r2SCAN predicts that the (0001) surface of SrZr4Al2C3 [P-3m1] has a surface energy of 0.66 J/m².

r2SCAN predicts that the (001) surface of ThMn₂B₂C [#139] has a surface energy of 2.28 J/m².